Calculated properties

When the reaction Si-O + HCl → Si-Cl + H-O of one molecule with one Si-O bond in densified SiO2 glass (at one 1.65 Å bond picked for a low transition state, with the attacked Si bonded to 4 O, and the leaving O to 2 Si at an angle of 116° to the bond) is calculated with rev-vdW-DF2 on r2SCAN+rVV10 geometries (remark: barely checked against measurements; the glass is a bond-switching model; probably about 0.2 eV too low, to judge by coupled cluster on molecules), the transition-state energy (relative to the free gas and the empty glass) is 0.84 eV and the activation barrier (from the molecule's lowest state beside the bond) is 1.18 eV.